Calculated properties

Calculations on Pt₂TaS₃Te₂Se (No. 8) with HSE06+D3(BJ) yield a formation energy of -0.58 eV per atom.
With PET-OMAD-S (machine-learned potential), we obtain for Ba₂SiAl (No. 160) a formation energy of -0.34 eV per atom.
With HSE, we obtain for Ti₅Ta₃ (No. 123) a formation energy of 0.16 eV per atom.
With r2SCAN+D4, we obtain for AlZnBTe₄ (No. 82) (remark: doubtful: it includes the strain energy of another functional's geometry) a formation energy of -0.24 eV per atom.
Calculations on TiZr3S5Se3 (P3m1) with r2SCAN+rVV10 yield a formation energy of -1.67 eV per atom.
With rev-vdW-DF2, we obtain for GaNa₄Br₅ (No. 87) (remark: doubtful: it includes the strain energy of another functional's geometry) a formation energy of -1.57 eV per atom.
Calculations on RaNa₄P₂ (No. 166) with optB88-vdW yield a formation energy of -0.58 eV per atom.
With r²SCAN, we obtain for KNaCd2BiAs (Imm2) a formation energy of -0.42 eV per atom.
With optB88-vdW, we obtain for In3Au6BiSb2 (P1) (remark: doubtful: it includes the strain energy of another functional's geometry) a formation energy of -0.03 eV per atom.
With MACE-MPA-0 (machine-learned potential), we obtain for ordered LiIn₀.₅Al₀.₅SSe (No. 1) a formation energy of -1.05 eV per atom.
Calculations on RuTi₅ (No. 65) with PET-OMat-S (machine-learned potential) yield a formation energy of -0.25 eV per atom.
With LAK, we obtain for ordered Rb₀.₅K₀.₅Ba₀.₅Sr₀.₅Cl₃ (No. 146) (remark: doubtful: it includes the strain energy of another functional's geometry) a formation energy of -2.65 eV per atom.
Calculations on SnO₂ (No. 82) with vdW-DF-C09 (remark: doubtful: it includes the strain energy of another functional's geometry) yield a formation energy of -1.18 eV per atom. When SnO2 (P42/mnm) is measured, the formation enthalpy is -138.7 kcal/mol, or -2.005 eV/atom (298 K, CO/CO2 equilibrium).
Calculations on SnNiO₃ (No. 148) with optPBE-vdW yield a formation energy of -1.37 eV per atom.
Calculations on LuY₂F₃Br₆ (No. 12) with r2SCAN+D3(BJ) yield a formation energy of -3.03 eV per atom.
With GGA-PBEsol, we obtain for AlRbCs₂F₆ (No. 225) a formation energy of -3.18 eV per atom.
Calculations on Ti₃NbN₄ (No. 47) with HSE (remark: doubtful: it includes the strain energy of another functional's geometry) yield a formation energy of -1.64 eV per atom.
Calculations on GaYN₂ (No. 160) with HSE yield a formation energy of -0.85 eV per atom.
Calculations on ZnNiRuHf (No. 47) with rSCAN yield a formation energy of -0.48 eV per atom.
Calculations on TaZrHf₂N₄ (No. 156) with WC (remark: doubtful: it includes the strain energy of another functional's geometry) yield a formation energy of -1.71 eV per atom.
Calculations on ScTaAl4 (F-43m) with HSE yield a formation energy of -0.41 eV per atom.
With PET-OMat-S (machine-learned potential), we obtain for SrAu2GaSn (Imm2) a formation energy of -0.56 eV per atom.
With GGA-PBEsol, we obtain for ZnAu₂SiTe₄ (No. 82) a formation energy of -0.08 eV per atom.
Calculations on CdCs₂SeS (No. 46) with MACE-MPA-0 (machine-learned potential) yield a formation energy of -1.02 eV per atom.